Computed values

Q: What does HSE06-D3(BJ) give for the band of the symmetric N-H stretch of NH2 bonded to Hf (one mode per cell) at the reacting site after the step O-HfBr3* + NH3 → O-HfBr2(NH2)* + HBr (earlier: HfBr4 binds at O-H and loses Br as HBr) on α-cristobalite SiO2(101) with 4.9 single silanols per nm² (1.6 nm² cell) (remark: such values missed their lab check in r2SCAN+rVV10; the product may have lower forms)?
A: The harmonic vibrational frequency is 3527 cm⁻¹.

Task: estimate the rev-vdW-DF2 result for the band of the O-C stretch of CH3 bonded to O (one mode per cell) at the reacting site before the step OMe* → O* + CH3* (earlier: OMe is adsorbed alone) on clean Ru(0001) (cell area 1.0 nm²) (remark: such values missed their lab check in r2SCAN+rVV10).
Answer: harmonic vibrational frequency 971 cm⁻¹

Q: What does r2SCAN+rVV10 give for the band of the symmetric Hf-O stretch of OH bonded to two Hf (mixed with the antisymmetric Hf-O stretch of O bonded to four Hf; one mode per cell) at the reacting site after the step O-HfCl3* + H2O → O-HfCl2(OH)* + HCl (earlier: HfCl4 binds at O-H and loses Cl as HCl) on hydroxylated m-HfO2(-111) with 2.3 terminal and 2.3 bridging OH groups per nm² (cell area 1.3 nm²) (remark: such values missed their lab check in r2SCAN+rVV10; the product may have lower forms; less sure, as it couples to atoms that were held)?
A: The harmonic vibrational frequency is 511 cm⁻¹ and the ω_harm (D in place of H) is 500 cm⁻¹.

Task: estimate the rev-vdW-DF2 result for the band of the antisymmetric Mo-N stretch of N bonded to C and Mo (mixed with the C-N stretch of N bonded to C and Mo; rock of CH3 bonded to C; one mode per cell) at the reacting site after the step Si-H* + Mo(NtBu)2(NMe2)2 → Si-Mo(NtBu)2(NMe2)* + HNMe2 on (2×1)-reconstructed Si(100) surface with each dimer atom capped by a single H (cell area 1.2 nm²) (remark: the product may have lower forms).
Answer: harmonic vibrational frequency 1104 cm⁻¹

Q: What does r2SCAN meta-GGA give for an O-on-As substitution in zinc-blende AlAs in F-43m (charge -1, Cs symmetry, local vibrational mode: the 2nd highest of 8)?
A: The harmonic frequency is 460 cm⁻¹, the vibrational wavenumber in the harmonic approximation using a cell with 64 sites and a single k point is 459 cm⁻¹ and the harmonic vibrational frequency with ¹⁸O substituted for ¹⁶O at the defect O atom is 452 cm⁻¹.

Task: estimate the DFT (PBEsol) result for the band of the bend of OH bonded to Ga and In (mixed with the bend of OH bonded to two Zn; the lower in wavenumber of 2 such; one mode per cell) at the reacting site before the step O-SiH3* + H2O → O-SiH2(OH)* + H2 (earlier: SiH3(NiPr2) binds at O-H and loses NiPr2 as HNiPr2) on amorphous InGaZnO4 with 6.9 OH per nm² (1.2 nm² cell) (remark: such values missed their lab check in r2SCAN+rVV10; one small patch, and a learned potential made the glass).
Answer: harmonic vibrational frequency 813 cm⁻¹

Q: What does r2SCAN+rVV10 give for the band of the symmetric C-H stretch of CH3 bonded to three Mo (one mode per cell) at the reacting site before the step Me* → CH2* + H* (earlier: Me is adsorbed alone) on clean Mo(110) (cell area 1.1 nm²) (remark: such values missed their lab check in r2SCAN+rVV10)?
A: The harmonic vibrational frequency is 2734 cm⁻¹, the anharmonic wavenumber estimated from a Morse potential is 2580 cm⁻¹ and the ω_harm (D in place of H) is 1971 cm⁻¹.

Task: estimate the HSE06 at r2SCAN's lattice result for the Ga–O complex (Ga_Si–O_i) in zinc-blende SiGe in F-43m (an ordered alloy, charge -1, Cs symmetry, local vibrational mode: the 2nd highest of 3).
Answer: vibrational wavenumber in the harmonic approximation using a cell with 64 sites and a single k point 508 cm⁻¹

Task: estimate the DFT (PBEsol) result for the band of the symmetric Hf-O stretch of O bonded to two Al and Hf (mixed with the skeletal bend at Al bonded to six O; symmetric Al-O stretch of O bonded to two Al and Hf; one mode per cell) at the reacting site after the step O-H* + (O)2HfCl2* → (O)3HfCl* + HCl (earlier: HfCl4 binds at O-H and loses Cl as HCl, then the grafted group loses Cl as HCl to another O-H) on surface-hydroxylated α-Al2O3(0001) with bridge-bonded OH at an areal density of 15.3 nm⁻² (cell area 1.4 nm²) (remark: such values missed their lab check in r2SCAN+rVV10; the product may have lower forms).
Answer: harmonic vibrational frequency 868 cm⁻¹

Q: What does HSE06 at r2SCAN's lattice give for the B–Be complex (B_Ga–Be_i) in wurtzite GaN (charge +2, Cs symmetry, local vibrational mode: the 2nd highest of 13, mainly a stretch of N-Be)?
A: The harmonic frequency is 851 cm⁻¹.

Task: estimate the DFT (PBEsol) result for the band of the antisymmetric C-H stretch of CH3 bonded to N (the higher in wavenumber of 2 such; 2 modes per cell) at the reacting site after the step N-Hf(NH2)(NMe2)2* + NH3 → N-Hf(NH2)2(NMe2)* + HNMe2 (earlier: Hf(NMe2)4 binds at N-H and loses NMe2 as HNMe2, then NH3 replaces the grafted group's NMe2 with NH2, releasing HNMe2) on β-Si3N4(0001) surface terminated with 6.0 NH2 and 6.0 NH per nm² (cell area 1.5 nm²) (remark: such values missed their lab check in r2SCAN+rVV10; another conformer than in r2SCAN+rVV10; the product may have lower forms).
Answer: intensity-weighted mean harmonic frequency 3007 cm⁻¹

Task: estimate the rev-vdW-DF2 result for the band of the antisymmetric C-H stretch of CH3 bonded to Si (6 modes per cell) at the reacting site after the step SiHMe3 → SiMe3* + H* on bare Ir(111) (1.0 nm² cell) (remark: such values missed their lab check in r2SCAN+rVV10; the product may have lower forms).
Answer: intensity-weighted mean harmonic frequency 2980 cm⁻¹